an O vacancy in amorphous InGaZnO4 of low density (5.53 g/cm³), 168-atom sample no. 5 / HSE06 (relaxed in HSE06) + transition-state theory with r2SCAN prefactors (remark: a learned potential made the glass; not checked against measurements; corrected for the glass's own relaxation) / activation energy of the defect diffusion coefficient, charge +2, 100–400 °C 1.44 eV / log10 of the pre-exponential factor of the diffusion coefficient in cm²/s, q = +2, from 100 to 400 °C -1.6
interstitial H in amorphous In-Ga oxide (In:Ga = 1:1), 180-atom sample no. 6 / HISS + transition-state theory with r2SCAN prefactors (remark: a learned potential made the glass; the activation energy is too high, to judge by measurements) / activation energy of the defect diffusion coefficient, charge +1, 100–400 °C 1.50 eV / log10 of the pre-exponential factor of the diffusion coefficient in cm²/s, q = +1, from 100 to 400 °C -1.4
V_O defect in amorphous In-Ga-Zn oxide, In/Ga/Zn = 3/1/1, model 4 (168 atoms/cell) / DD-PBE0 + transition-state theory with r2SCAN prefactors (remark: a learned potential made the glass; not checked against measurements; the highest saddle's energy is only estimated) / activation energy of the defect diffusion coefficient, charge +2, 100–400 °C 1.20 eV / log10 of the pre-exponential factor of the diffusion coefficient in cm²/s, q = +2, from 100 to 400 °C -1.7
interstitial hydrogen in amorphous indium gallium zinc oxide (In:Ga:Zn = 2:1:2), model 5 (161 atoms/cell) / HSE06 + transition-state theory with r2SCAN prefactors (remark: a learned potential made the glass; the activation energy is too high, to judge by measurements) / activation energy of the defect diffusion coefficient, charge +1, 100–400 °C 1.39 eV / log10 of the pre-exponential factor of the diffusion coefficient in cm²/s, q = +1, from 100 to 400 °C -1.6
interstitial hydrogen in amorphous indium gallium zinc oxide (In:Ga:Zn = 3:2:1), model 2 (174 atoms/cell) / HSE06 (relaxed in HSE06) + transition-state theory with r2SCAN prefactors (remark: a learned potential made the glass; the activation energy is too high, to judge by measurements) / activation energy of the defect diffusion coefficient, charge +1, 100–400 °C 1.01 eV / log10 of the pre-exponential factor of the diffusion coefficient in cm²/s, q = +1, from 100 to 400 °C -1.7
interstitial H in amorphous In-Ga-Zn oxide (In:Ga:Zn = 1:1:2), 162-atom sample no. 6 / HISS + transition-state theory with r2SCAN prefactors (remark: a learned potential made the glass; the activation energy is too high, to judge by measurements) / activation energy of the defect diffusion coefficient, charge +1, 100–400 °C 1.27 eV / log10 of the pre-exponential factor of the diffusion coefficient in cm²/s, q = +1, from 100 to 400 °C -1.3
V_O defect in amorphous In-Ga-Zn oxide, In/Ga/Zn = 2/3/1, model 3 (174 atoms/cell) / HSE06 + transition-state theory with r2SCAN prefactors (remark: a learned potential made the glass; not checked against measurements) / activation energy of the defect diffusion coefficient, charge +2, 100–400 °C 1.32 eV / log10 of the pre-exponential factor of the diffusion coefficient in cm²/s, q = +2, from 100 to 400 °C -2.8
oxygen vacancy in amorphous In–Zn–O (In:Zn = 1:3), model 3 (153 atoms/cell) / r2SCAN + transition-state theory (remark: a learned potential made the glass; not checked against measurements) / activation energy of the defect diffusion coefficient, charge +2, 100–400 °C 1.54 eV / log10 of the pre-exponential factor of the diffusion coefficient in cm²/s, q = +2, from 100 to 400 °C -1.1
interstitial hydrogen in amorphous indium gallium zinc oxide (In:Ga:Zn = 1:3:6), model 8 (154 atoms/cell) / HSE06 (relaxed in HSE06) + transition-state theory with r2SCAN prefactors (remark: a learned potential made the glass; the activation energy is too high, to judge by measurements) / activation energy of the defect diffusion coefficient, charge +1, 100–400 °C 1.22 eV / log10 of the pre-exponential factor of the diffusion coefficient in cm²/s, q = +1, from 100 to 400 °C -1.0
oxygen vacancy in amorphous In–Ga–O (In:Ga = 1:2), model 8 (180 atoms/cell) / r2SCAN + transition-state theory (remark: a learned potential made the glass; not checked against measurements; corrected for the glass's own relaxation; a lower path may be missing) / activation energy of the defect diffusion coefficient, charge +2, 100–400 °C 2.00 eV / log10 of the pre-exponential factor of the diffusion coefficient in cm²/s, q = +2, from 100 to 400 °C 0.2
interstitial hydrogen in amorphous indium gallium zinc oxide (In:Ga:Zn = 5:1:6), model 4 (162 atoms/cell) / HISS + transition-state theory with r2SCAN prefactors (remark: a learned potential made the glass; the activation energy is too high, to judge by measurements) / activation energy of the defect diffusion coefficient, charge +1, 100–400 °C 1.11 eV / log10 of the pre-exponential factor of the diffusion coefficient in cm²/s, q = +1, from 100 to 400 °C -1.5
V_O defect in amorphous In-Ga-Zn oxide, In/Ga/Zn = 1/2/1, model 1 (171 atoms/cell) / HSE06 + transition-state theory with r2SCAN prefactors (remark: a learned potential made the glass; not checked against measurements) / activation energy of the defect diffusion coefficient, charge +2, 100–400 °C 1.60 eV / log10 of the pre-exponential factor of the diffusion coefficient in cm²/s, q = +2, from 100 to 400 °C -0.3
amorphous In$_2$O$_3$ with an O vacancy, model 3 (180 atoms/cell) / HSE06 (relaxed in HSE06) + transition-state theory with r2SCAN prefactors (remark: a learned potential made the glass; not checked against measurements) / activation energy of the defect diffusion coefficient, charge +2, 100–400 °C 1.15 eV / log10 of the pre-exponential factor of the diffusion coefficient in cm²/s, q = +2, from 100 to 400 °C -2.0
an O vacancy in amorphous In-Zn oxide (In:Zn = 1:1), 162-atom sample no. 4 / HSE06 + transition-state theory with r2SCAN prefactors (remark: a learned potential made the glass; not checked against measurements; the highest saddle's energy is only estimated) / activation energy of the defect diffusion coefficient, charge +2, 100–400 °C 1.42 eV / log10 of the pre-exponential factor of the diffusion coefficient in cm²/s, q = +2, from 100 to 400 °C -1.6
V_O defect in amorphous In-Ga-Zn oxide, In/Ga/Zn = 3/1/2, model 6 (168 atoms/cell) / HISS + transition-state theory with r2SCAN prefactors (remark: a learned potential made the glass; not checked against measurements; the highest saddle's energy is only estimated; corrected for the glass's own relaxation; a lower path may be missing) / activation energy of the defect diffusion coefficient, charge +2, 100–400 °C 1.57 eV / log10 of the pre-exponential factor of the diffusion coefficient in cm²/s, q = +2, from 100 to 400 °C -1.5
oxygen vacancy in amorphous In–Zn–O (In:Zn = 1:2), model 3 (156 atoms/cell) / r2SCAN + transition-state theory (remark: a learned potential made the glass; not checked against measurements) / activation energy of the defect diffusion coefficient, charge +2, 100–400 °C 1.32 eV / log10 of the pre-exponential factor of the diffusion coefficient in cm²/s, q = +2, from 100 to 400 °C -1.7